Calculated properties

| crystal | symmetry | method | result |
|---|---|---|---|
| C26H26F6N8O6Si | P-1 | r²SCAN+rVV10 shifted to the HSE06 gap | refractive index n (λ → ∞) 1.79; clamped-ion dielectric permittivity ε(∞) 3.22; index of refraction n for 589 nm light 1.90; optical anisotropy Δn in the long-wavelength limit 0.417; birefringence value (Δn) at λ = 589 nm 0.590; E_onset (direct absorption, α = 1/μm) 3.02 eV |
| Ca14LaSr | No. 123 | DFT-r2SCAN | formation energy from the elements 0.02 eV/atom |